Simulation summary

Compound; Symmetry; Case; Functional; Calculated smallest direct gap [eV]
InAl5P2As4; Cm, monoclinic; on the lattice of InAl5P2Sb4; DFT-HSE06; 1.297